First-principles data

Crystal  Space group  Case  Theory  Remark  Result
(010) KCNSe surface  P2_1/c, no. 14  11.2 Å thick film  r²SCAN+D3(BJ)-ATM  -  surface energy per unit area 0.2 J/m2
K2RuBr6  C2/m  neutral H interstitial, 36-atom cell, from the pure elements  MS-B86bl  doubtful: it includes the strain energy of another functional's geometry  defect formation energy 0.4 eV
Sr6ZnBi2  P-62m  (10-10) surface, 15.3 Å film  HSE  doubtful: it includes the strain energy of another functional's geometry  surface energy per unit area 0.4 J/m2
Y2CuGa  -  (110) slab, thickness ≈ 7 Å, Al substituted for the outermost Ga  r²SCAN  -  workfunction 3.8 eV